Calculated properties

We ran hybrid DFT (HSE06) on Ba2Ta2O7 (space group Cmcm) (carriers: electrons) and found that its smallest direct gap between the first and second conduction bands near the band edge (HSE06, no spin-orbit coupling, up to 5 eV) is 0.03 eV.